When SrBaTi2O6 (P4/mmm) (+2% biaxial strain in the (001) plane, other dimensions held) is calculated with PET-OMat-S (machine-learned potential), the ΔE vs. the undeformed cell is 11.64 meV/atom and the average in-plane stress (σ<sub>xx</sub> + σ<sub>yy</sub>)/2 (tensile > 0) is 6.957 GPa.
We ran PBEsol on LaIr<sub>2</sub>Si<sub>2</sub> (P4/nmm, no. 129) (ε_[001] = -1%, uniaxial) and found that its ΔE vs. the undeformed cell is 1.105 meV/atom and its σ (uniaxial, tension positive) is -1.876 GPa.
When SnSiO<sub>4</sub> (C2, no. 5) ([001] axis strained by +3%, remaining dimensions unchanged) is calculated with PBEsol, the ΔE vs. the undeformed cell is 1.174 meV/atom and the σ (uniaxial, tension positive) is 0.980 GPa.
We ran CHGNet 0.3.0 (machine-learned potential) on face-centered cubic Cu ((001) plane strained biaxially by +1.6%, remaining dimensions unchanged) and found that its ΔE vs. the undeformed cell is 6.690 meV/atom and its average in-plane stress (σ<sub>xx</sub> + σ<sub>yy</sub>)/2 (tensile > 0) is 4.939 GPa.
We ran MACE-MPA-0 (machine-learned potential) on monoclinic AlNbO<sub>4</sub> (C2/m, no. 12) (shear strain of +1.8% between the [001] and [010] directions) and found that its ΔE vs. the undeformed cell is 0.884 meV/atom and its shear stress τ is 1.274 GPa.
When orthorhombic tridymite (SiO2) (C2221) (+2% biaxial strain in the (001) plane) is calculated with PBE, the ΔE vs. the undeformed cell is 2.567 meV/atom and the average in-plane stress (σ<sub>xx</sub> + σ<sub>yy</sub>)/2 (tensile > 0) is 1.275 GPa.
We ran PET-OMat-S (machine-learned potential) on ZrTi<sub>6</sub>PtSi<sub>8</sub> (Pm, no. 6) ([001] axis strained by +2.25%, remaining dimensions unchanged) and found that its ΔE vs. the undeformed cell is 4.180 meV/atom and its σ (uniaxial, tension positive) is 3.751 GPa.
We ran PET-MAD-S 1.6 (machine-learned potential) on baddeleyite-type TiO2 (P21/c) (+3% biaxial strain in the (100) plane, other dimensions held) and found that its ΔE vs. the undeformed cell is 7.563 meV/atom and its average in-plane stress (σ<sub>xx</sub> + σ<sub>yy</sub>)/2 (tensile > 0) is 2.967 GPa.
We ran PBE on Ge3Si (P-6m2) (-2% uniaxial strain along [0001]) and found that its ΔE vs. the undeformed cell is 4.357 meV/atom and its σ (uniaxial, tension positive) is -3.016 GPa.
We ran PBEsol on FeCo<sub>3</sub>Ni (Cm, no. 8) (biaxially strained by -1.5% in the (001) plane) (remark: doubtful) and found that its ΔE vs. the undeformed cell is 5.523 meV/atom.
We ran PBEsol on TiCrN<sub>2</sub> (P4/mmm, no. 123) (biaxially strained by +2.4% in the (110) plane) (remark: doubtful) and found that its ΔE vs. the undeformed cell is 19.36 meV/atom.
We ran SevenNet-l3i5 (machine-learned potential) on ThCr<sub>2</sub>B<sub>6</sub> (Immm, no. 71) (ε_[001] = -2%, uniaxial) and found that its ΔE vs. the undeformed cell is 4.164 meV/atom and its σ (uniaxial, tension positive) is -6.988 GPa.
When D019 Ti<sub>3</sub>Ga (P6<sub>3</sub>/mmc, no. 194) (ε_[11-20] = +1.5%, uniaxial) is calculated with AM05, the ΔE vs. the undeformed cell is 1.098 meV/atom and the σ (uniaxial, tension positive) is 1.821 GPa.
We ran PBEsol on PbSn4S5 (I4/mmm) (-0.8% biaxial strain in the (001) plane) and found that its ΔE vs. the undeformed cell is 1.695 meV/atom and its average in-plane stress (σ<sub>xx</sub> + σ<sub>yy</sub>)/2 (tensile > 0) is -1.373 GPa.
When Ba2RuNbO6 (P4/mmm) (+3% biaxial strain in the (110) plane) is calculated with SevenNet-l3i5 (machine-learned potential), the ΔE vs. the undeformed cell is 18.81 meV/atom and the average in-plane stress (σ<sub>xx</sub> + σ<sub>yy</sub>)/2 (tensile > 0) is 6.938 GPa.
We ran GFN1-xTB (tight binding) on Ga<sub>8</sub>As<sub>7</sub>P (P3m1, no. 156) (biaxially strained by -0.8% in the (0001) plane) and found that its ΔE vs. the undeformed cell is 1.257 meV/atom and its average in-plane stress (σ<sub>xx</sub> + σ<sub>yy</sub>)/2 (tensile > 0) is -1.056 GPa.
When Hf3TiSe8 (C2/m) (+1.5% shear strain between [100] and [010]) is calculated with optB88-vdW, the ΔE vs. the undeformed cell is 0.201 meV/atom and the shear stress τ is 0.173 GPa.
When SnSb (Pmna) (-3% biaxial strain in the (001) plane, other dimensions held) is calculated with PBE (remark: doubtful), the ΔE vs. the undeformed cell is 19.39 meV/atom.
When SnGeSi4O12 (C2) (-2% biaxial strain in the (001) plane) is calculated with rigid-ion Morse (force field), the ΔE vs. the undeformed cell is 2.810 meV/atom and the average in-plane stress (σ<sub>xx</sub> + σ<sub>yy</sub>)/2 (tensile > 0) is -1.598 GPa.
We ran GFN1-xTB (tight binding) on Co<sub>3</sub>NiSi<sub>4</sub> (R3, no. 146) ([0001] axis strained by +2.4%, remaining dimensions unchanged) and found that its ΔE vs. the undeformed cell is 3.841 meV/atom and its σ (uniaxial, tension positive) is 4.121 GPa.
We ran GFN1-xTB (tight binding) on Ga<sub>8</sub>P<sub>3</sub>As<sub>5</sub> (P2, no. 3) (ε_[100] = -0.75%, uniaxial) and found that its ΔE vs. the undeformed cell is 0.332 meV/atom and its σ (uniaxial, tension positive) is -0.640 GPa.
When SiSn (P6<sub>3</sub>mc, no. 186) (biaxially strained by +1% in the (0001) plane) is calculated with LDA, the ΔE vs. the undeformed cell is 2.370 meV/atom and the average in-plane stress (σ<sub>xx</sub> + σ<sub>yy</sub>)/2 (tensile > 0) is 1.399 GPa.
We ran PBEsol on CdZnS2 (P3m1) (-1.2% biaxial strain in the (0001) plane) and found that its ΔE vs. the undeformed cell is 2.052 meV/atom and its average in-plane stress (σ<sub>xx</sub> + σ<sub>yy</sub>)/2 (tensile > 0) is -1.351 GPa.
We ran PET-OMAD-S (machine-learned potential) on W<sub>2</sub>MoO<sub>9</sub> (Cmmm, no. 65) (biaxially strained by -0.8% in the (001) plane) and found that its ΔE vs. the undeformed cell is 2.719 meV/atom and its average in-plane stress (σ<sub>xx</sub> + σ<sub>yy</sub>)/2 (tensile > 0) is -3.664 GPa.